Simulation summary

Formula & Functional & Remark & Activation barrier from the adsorbed reactant [eV] \\
\hline
the reaction SiCl4* → SiCl3* + Cl* on Si-terminated hexagonal MoSi2(10-11) & RPBE//rev-vdW-DF2 & the reactant is unbound in this method, so this means little & 1.10 \\